Computed values

Ti4Nb4Mo7Pb (space group Cmmm), middle pair by r2SCAN+SOC → electronic density of states near the Fermi level (within about 0.4 eV) 0.922 states/eV per atom
CrB-type MnB, point defect Cr_Mn, site fraction 1/12 by r2SCAN → substitution energy 0.28 eV
tetragonal TlCu₄S₃ (space group P4/mmm), neutral point defect S_Tl, cell size N_atoms = 32 by r2SCAN → electronic density of states near the Fermi level (within about 0.4 eV) 0.523 states/eV per atom
MgTiCuIn, (110) film, about 11 Å thick, with Al for the outermost In by r2SCAN → electronic density of states near the Fermi level (within about 0.2 eV) 0.488 states/eV per atom, spin polarisation near the Fermi level 8.34 %, max. atomic spin moment ms 0.929 Bohr magnetons